{"compound": "cyclic C(CH2CH3)CH2CH2CHCHCH adsorbed on the Ru(10-11) surface", "method": "rev-vdW-DF2", "remark": "this method missed its lab check on binding energies", "harmonic Gibbs free energy of adsorption at 10 Pa and 200 °C [eV]": -1.51, "harmonic Gibbs free energy of adsorption at 10 Pa and 300 °C [eV]": -1.21, "harmonic Gibbs free energy of adsorption at 10 Pa and 400 °C [eV]": -0.91}